- clean (110) surface of tantalum, surface Ta atom (bonded to H and 10 Ta, and to Si of the adsorbate; 0.1 Å above the adsorbate-free surface's top heavy atom; Ta-Ta 2.77 to 3.61 Å, Ta-adsorbate Si 2.54 Å; one of 2 alike) beside reacted Si2H6 (split into H2Si2 (on Ta) and 4 × H (on Ta)), adsorbed at an areal density of 0.81/nm²: RPBE ΔSCF on r2SCAN+rVV10 geometries (remark: its lab check passed, but had no case like this; other products may be lower) Ta 4f7/2 binding energy (referenced to the Fermi level, calibrated to one measured line) 21.82 eV, Ta 4f7/2 CLS relative to the substrate component 0.26 eV